{"formula": "Ru substituting for Co at the Σ9 (221)[1-10] symmetric tilt grain boundary in fluorite CoSi2", "case": "2.36 solute atoms per nm²", "xc": "r²SCAN", "minimum Ru–Si separation [Å]": 2.34, "minimum Ru–Co separation [Å]": 2.73, "Q_Bader of solute Ru [e]": -1.21, "increase in normal expansion over the pure, solute-free grain boundary [Å]": 0.04}